DFT results

| compound | space group | method | theoretical energy gap [eV] |
|---|---|---|---|
| TlCoF6 | P-1 | HSE06 | 3.74 |